Calculated properties

DFT (PBEsol) gives a manganese-on-titanium substitution (Mn_Ti) in osbornite (TiN) (remark: it may have changed its form; not checked against measurements) a formation energy change ΔE_form for a -1.5% hydrostatic change in cell volume of -71 meV and a formation energy shift under -2% in-plane biaxial strain on (001) of -140 meV.
HSE06 hybrid DFT gives Ni on C's site in C [Fd-3m] (in its lowest form at each charge) a ΔE^f (q = -1, EF = Ev, hydrostatic, ΔV/V0 = -1.5%) of 394 meV, a ΔE^f (q = -1, EF = Ev, hydrostatic, ΔV/V0 = +1.5%) of -386 meV, a ΔEf at -2% biaxial strain in the (001) plane, lowest-energy defect orientation, q = -1, EF = E_VBM of 772 meV, a ΔEf at +2% biaxial strain in the (001) plane, lowest-energy defect orientation, q = -1, EF = E_VBM of -1164 meV, a change in defect formation energy at -1% strain under uniaxial stress along [110] for charge state -1, most favorable orientation, Fermi level at the VBM of 173 meV and a change in defect formation energy at +1% strain under uniaxial stress along [110] for charge state -1, most favorable orientation, Fermi level at the VBM of -290 meV.